r2SCAN run on Ca₂BiF (#63), (130) facet finished: surface energy = 0.44 J m⁻²
r2SCAN+rVV10 run on Pb7Bi4Se13 (C2/m) finished: shear modulus = 21 GPa, Young's modulus E = 55 GPa
HSE06 run on Cd₄BeTe₅ (#82) finished: calculated E_g (direct) = 1.92 eV, calculated band gap with SOC = 1.61 eV, mass per unit volume = 5.65 g cm⁻³, energy above the convex hull of competing phases = 18 meV atom⁻¹
r2SCAN+rVV10 run on KLaNb₂O₇ (#38) finished: cell volume per atom = 15.0 Å³/atom
r2SCAN run on Y4Ni3Zn (Pmm2) finished: cell volume per atom = 20.8 Å³/atom
r2SCAN run on Y₃ThMn₄Si₄ (#99) finished: incompressibility = 88 GPa
r2SCAN run on Ta3Mn2 (P4/mmm) finished: incompressibility = 241 GPa
r2SCAN+rVV10 run on PbNd₂Si₂Se₈ (#15), (311̄) facet (remark: perhaps lowered by a distortion) finished: surface energy = 0.40 J m⁻²
r2SCAN+D4 run on molybdenum sulfide selenide (MoSeS) (#160) finished: formation energy per atom = -0.87 eV per atom
PBEsol, with HSE06's band energies run on ferroelectric lithium niobate (remark: not converged) finished: electron mobility μ_e along the most favorable axis, from full electron–phonon matrix elements = 8 cm²/(V s), electron mobility along the c axis = 8 cm²/(V s)
PBEsol run on Ba₂CrNbO₆ (#194), temperature: 300 (remark: without scattering by spins) finished: largest eigenvalue of the κ_l tensor at 300 K (Peierls–Boltzmann equation, DFT-PBEsol) = 5.27 W m-1 K-1, PBEsol-BTE mean phonon thermal conductivity at 300 K neglecting phonon-isotope scattering = 5.15 W m-1 K-1, phonon thermal conductivity in the a direction at 300 K from the BTE with PBEsol force constants = 5.27 W m-1 K-1, PBEsol phonon thermal conductivity in the b direction at 300 K from Boltzmann transport theory = 5.27 W m-1 K-1, κ_L along the c axis at 300 K from the phonon BTE with PBEsol = 4.75 W m-1 K-1
r2SCAN+rVV10 run on ZnInPS (#160) finished: phononic thermal conductivity κ_ph parallel to the crystallographic a axis at 300 K from the BTE at the r2SCAN level = 14.68 W m-1 K-1, phonon thermal conductivity along b at 300 K from r²SCAN Boltzmann transport calculations = 14.68 W m-1 K-1, c-axis lattice thermal conductivity at 300 K from the Boltzmann transport equation with r2SCAN = 17.05 W m-1 K-1, Λ at κ_cum/κ_L = 0.5 (r2SCAN phonon BTE, 300 K) = 184.4 nm, isotopically pure average lattice thermal conductivity at 300 K (r2SCAN, BTE) = 15.73 W m-1 K-1, four-phonon scattering fraction for heat-carrying modes at 300 K from the Boltzmann transport equation with r2SCAN = 16.4 %
HSE06 run on ZnSiAsP (#24) finished: κ_lat (a axis, 300 K, HSE06 BTE) = 20.10 W m-1 K-1, κ_lat along the b axis at 300 K from the phonon Boltzmann equation in HSE06 = 19.93 W m-1 K-1, lattice part of the thermal conductivity parallel to c at 300 K (Boltzmann transport theory, HSE06 hybrid DFT) = 19.12 W m-1 K-1, mean free path above which phonons carry half of the heat at 300 K (Boltzmann transport, HSE06) = 336.3 nm, average isotopically pure lattice thermal conductivity at 300 K (BTE, HSE06) = 20.38 W m-1 K-1, fraction of the scattering of heat-carrying phonons arising from four-phonon (4ph) processes in an HSE06 Boltzmann transport calculation at 300 K = 7.0 %
r2SCAN run on HfTi₅N₅ (#8) finished: shear modulus = 153 GPa, Young's modulus E = 378 GPa
r2SCAN run on PdSi₆₄ (#215) finished: r2SCAN-BTE phonon thermal conductivity at 300 K, maximised over all directions = 7.67 W m-1 K-1
r2SCAN run on HfZrTi₂P₂ (#107) finished: intermediate-to-maximum principal plasma frequency ratio = 1, solar absorptance α_s (flat surface) = 43 %, T_vis (daylight, 200 nm thick film) = 0.00 %, localized surface plasmon resonance quality factor −ε_1/ε_2 at 555 nm = 0.00, power reflection coefficient at 555 nm = 51 %, polarization contrast in reflectance at 555 nm = 4 points